DFT results

Task: estimate the HSE06 result for K2Ta3Cl9 in C2/m.
Answer: theoretical E_gap 1.91 eV

Q: What does r2SCAN+U give for ZnVO3 in C2/c?
A: The theoretical E_gap is 0.42 eV.

Task: estimate the r2SCAN+rVV10 result for GaCuSeS in I2₁2₁2₁.
Answer: theoretical E_gap 0.94 eV
Experiment gives GaCuSeS (I-42d) an optical gap of 1.92 eV (temperature not clearly stated, probably 77 K, absorption).

Q: What does r2SCAN give for GaNi₂Ge₃ in C222₁?
A: The theoretical E_gap is 0.00 eV.

Q: What does HSE06 give for ordered AgAlTe₁.₅S₀.₅ in C2?
A: The theoretical E_gap is 2.16 eV.

Task: estimate the HSE06 result for NiSrTeO₆ in P312.
Answer: theoretical E_gap 3.30 eV

Task: estimate the r2SCAN result for NiFe₃Si in R3m.
Answer: theoretical E_gap 0.00 eV

Q: What does HSE06 give for Rb2LiSbCl6 in Fm-3m?
A: The theoretical E_gap is 3.74 eV.